When a vacancy of Si next to a vacancy of Si in diamond cubic Si in Fd-3m (charge +1, spin 1/2, about C2h symmetry, nucleus: Si with 4 Si at 2.36 Å, 5.88 Å from the atom with the most spin, mean of 2 alike) is calculated with HSE06 (remark: the ground state is unsure; not the lowest state that a search found; the isotropic part lacks core polarization), the isotropic hyperfine interaction with the ²⁹Si nucleus is -10.2 MHz and the silicon-29 dipolar hyperfine coupling constant (A∥ − A<sub>iso</sub>)/2 is -0.93 MHz.
We ran PBEsol on HSE06 geometries on N on C's site next to interstitial H in 4H-SiC in P63mc (4H polytype, charge +1, spin 1/2, on the quasi-cubic site of C, about Cs symmetry, nucleus: Si with 4 C at 1.87 to 1.89 Å, 2.46 Å from the atom with the most spin) (remark: this charge is never the stable one; the isotropic part lacks core polarization) and found that its isotropic hyperfine interaction with the ²⁹Si nucleus is -24.4 MHz and its silicon-29 dipolar hyperfine coupling constant (A∥ − A<sub>iso</sub>)/2 is -1.76 MHz.
We ran PBEsol on HSE06 geometries on a nearest-neighbor P<sub>Si</sub>–C<sub>Si</sub> pair in β-silicon nitride (charge 0, spin 1/2, about C1 symmetry, nucleus: Si with 4 N at 1.72 to 1.74 Å, 2.52 Å from the atom with the most spin) (remark: the isotropic part lacks core polarization) and found that its isotropic hyperfine interaction with the ²⁹Si nucleus is -74.7 MHz and its silicon-29 dipolar hyperfine coupling constant (A∥ − A<sub>iso</sub>)/2 is -3.82 MHz.